Hg<sub>0.3125</sub>Zn<sub>0.375</sub>Cd<sub>0.3125</sub>S<sub>0.375</sub>Se<sub>0.5</sub>Te<sub>0.125</sub>/CdS heterostructure, (001) orientation, at the in-plane lattice constant of InP
functional: HSE06 + spin-orbit coupling
CBO (CdS − Hg<sub>0.3125</sub>Zn<sub>0.375</sub>Cd<sub>0.3125</sub>S<sub>0.375</sub>Se<sub>0.5</sub>Te<sub>0.125</sub>): 0.260 eV
VBO (Hg<sub>0.3125</sub>Zn<sub>0.375</sub>Cd<sub>0.3125</sub>S<sub>0.375</sub>Se<sub>0.5</sub>Te<sub>0.125</sub> − CdS): 0.798 eV
calculated band gap E<sub>g</sub> of Hg<sub>0.3125</sub>Zn<sub>0.375</sub>Cd<sub>0.3125</sub>S<sub>0.375</sub>Se<sub>0.5</sub>Te<sub>0.125</sub>: 1.03 eV
calculated band gap E<sub>g</sub> of CdS: 2.09 eV

In<sub>0.375</sub>Ga<sub>0.625</sub>As<sub>0.0625</sub>Sb<sub>0.9375</sub>/AlSb heterostructure, (001) orientation, at the in-plane lattice constant of In<sub>0.125</sub>Al<sub>0.875</sub>Sb
functional: HSE06 + spin-orbit coupling
CBO (AlSb − In<sub>0.375</sub>Ga<sub>0.625</sub>As<sub>0.0625</sub>Sb<sub>0.9375</sub>): 0.771 eV
VBO (In<sub>0.375</sub>Ga<sub>0.625</sub>As<sub>0.0625</sub>Sb<sub>0.9375</sub> − AlSb): 0.445 eV
calculated band gap E<sub>g</sub> of In<sub>0.375</sub>Ga<sub>0.625</sub>As<sub>0.0625</sub>Sb<sub>0.9375</sub>: 0.246 eV
calculated band gap E<sub>g</sub> of AlSb: 1.46 eV

Si/Si<sub>0.46875</sub>Ge<sub>0.40625</sub>Sn<sub>0.125</sub> heterostructure, (001) orientation, at the in-plane lattice constant of Ge<sub>0.99</sub>Sn<sub>0.01</sub>
functional: HSE06 + spin-orbit coupling
CBO (Si<sub>0.46875</sub>Ge<sub>0.40625</sub>Sn<sub>0.125</sub> − Si): 0.631 eV
VBO (Si − Si<sub>0.46875</sub>Ge<sub>0.40625</sub>Sn<sub>0.125</sub>): -0.290 eV
calculated band gap E<sub>g</sub> of Si: 0.442 eV
calculated band gap E<sub>g</sub> of Si<sub>0.46875</sub>Ge<sub>0.40625</sub>Sn<sub>0.125</sub>: 0.783 eV

Ge<sub>0.875</sub>Sn<sub>0.125</sub>/Si<sub>0.3125</sub>Ge<sub>0.6875</sub> heterostructure, (001) orientation, at the in-plane lattice constant of Si<sub>0.5</sub>Ge<sub>0.5</sub>
functional: HSE06 + spin-orbit coupling
CBO (Si<sub>0.3125</sub>Ge<sub>0.6875</sub> − Ge<sub>0.875</sub>Sn<sub>0.125</sub>): 0.0149 eV
VBO (Ge<sub>0.875</sub>Sn<sub>0.125</sub> − Si<sub>0.3125</sub>Ge<sub>0.6875</sub>): 0.583 eV
calculated band gap E<sub>g</sub> of Si<sub>0.3125</sub>Ge<sub>0.6875</sub>: 0.892 eV

Zn<sub>0.9375</sub>Cd<sub>0.0625</sub>S<sub>0.25</sub>Se<sub>0.75</sub>/Ge heterostructure, (110) orientation, at the in-plane lattice constant of Ge
functional: HSE06 + spin-orbit coupling
remark: this method failed a lab check: barrier for electrons
CBO (Ge − Zn<sub>0.9375</sub>Cd<sub>0.0625</sub>S<sub>0.25</sub>Se<sub>0.75</sub>): 0.0158 eV

In<sub>0.9375</sub>Ga<sub>0.0625</sub>As/In<sub>0.625</sub>Al<sub>0.375</sub>As heterostructure, (001) orientation, at the in-plane lattice constant of In<sub>0.75</sub>Al<sub>0.25</sub>As
functional: HSE06 + spin-orbit coupling
CBO (In<sub>0.625</sub>Al<sub>0.375</sub>As − In<sub>0.9375</sub>Ga<sub>0.0625</sub>As): 0.497 eV
VBO (In<sub>0.9375</sub>Ga<sub>0.0625</sub>As − In<sub>0.625</sub>Al<sub>0.375</sub>As): 0.215 eV
calculated band gap E<sub>g</sub> of In<sub>0.9375</sub>Ga<sub>0.0625</sub>As: 0.333 eV
calculated band gap E<sub>g</sub> of In<sub>0.625</sub>Al<sub>0.375</sub>As: 1.04 eV

ZnSe/Hg<sub>0.375</sub>Zn<sub>0.625</sub>Se heterostructure, (001) orientation, at the in-plane lattice constant of GaAs
functional: HSE06 + spin-orbit coupling
CBO (Hg<sub>0.375</sub>Zn<sub>0.625</sub>Se − ZnSe): -0.900 eV
VBO (ZnSe − Hg<sub>0.375</sub>Zn<sub>0.625</sub>Se): -0.326 eV
calculated band gap E<sub>g</sub> of ZnSe: 2.32 eV
calculated band gap E<sub>g</sub> of Hg<sub>0.375</sub>Zn<sub>0.625</sub>Se: 1.09 eV

Al0.625Ga0.375N/Al0.75Ga0.25N on AlN(0001)
functional: HSE06 + spin-orbit coupling
CBO (Al<sub>0.75</sub>Ga<sub>0.25</sub>N − Al<sub>0.625</sub>Ga<sub>0.375</sub>N): 0.196 eV
calculated band gap E<sub>g</sub> of Al<sub>0.625</sub>Ga<sub>0.375</sub>N: 4.69 eV
calculated band gap E<sub>g</sub> of Al<sub>0.75</sub>Ga<sub>0.25</sub>N: 5.04 eV